First-principles data

1. OH-functionalized amorphous SiO2 at 4.1 OH/nm², etch step (*O)SiF3 + HCOOH(g) → *OH + SiF3(OCHO)(g) (HCOOH breaking the last Si-O back bond; once the site has reacted with 2 HF), at the Si atom initially coordinated to three F at 1.56, 1.57 and 1.57 Å and one O at 1.60 Å, breaking the 1.60 Å bond, 1.45 nm² supercell: r2SCAN+rVV10 (remark: one patch of a glass that a learned potential made; one site of one small amorphous model; the surface is metastable, as it has a lower form) change in outward dipole moment per cell after the reaction step and removal of any gaseous product, relative to the surface before the step 0.02 e Å